DFT results

monoclinic Al2Si2O7 (C2/c, #15) by G₀W₀@r²SCAN -> theoretical least direct gap by G0W0 with spin-orbit coupling 8.93 eV, theoretical excess of the least direct gap over the band gap by G0W0 with spin-orbit coupling 0.00 eV
CuAu-I InAlAs2 by r²SCAN+rVV10 -> density 4.80 g/cm³, energy above competing phases 12 meV/atom, cohesive energy 3.60 eV/atom
orthorhombic NaAl5Ti2O12 (Pbam, #55) by HSE06 -> net magnetic moment 0.0 μB per atom
trigonal LaGeSbO6 (P312, #149) by r²SCAN, of the electrons alone, at long wavelengths -> birefringence 0.057, refractive index 1.920
FeIn31Sn16Se16 (P2) by r²SCAN+rVV10 -> largest atomic moment 3.01 μB, magnetisation 0.02 T
monoclinic CoNi3Si4 (Pm, #6) by PBEsol -> density 6.16 g/cm³, energy above competing phases 13 meV/atom, states at Fermi level 0.26 per eV per atom
La4Pt3Te (Cmcm) by HSE06 -> theoretical band gap 0.0 eV
triclinic NeNi32Ge16Si16 (P1, #1), no spin by r²SCAN -> formation energy -0.3 eV per atom
Gd2AsI2 (P-3m1) by r²SCAN+rVV10 -> exfoliation energy 14.5 meV/Å²
Er2Rh3Ge (R-3m) by r²SCAN (remark: 4f levels left out) -> theoretical band gap 0.0 eV
monoclinic Sc5ZrN4 (C2/m, #12) by r²SCAN+rVV10 -> density 4.40 g/cm³, energy above competing phases 59 meV/atom, cohesive energy 6.39 eV/atom, states at Fermi level 0.31 per eV per atom
orthorhombic TlCuHf2Se5 (Cmcm, #63) by r²SCAN+rVV10 -> net magnetic moment 0.0 μB per atom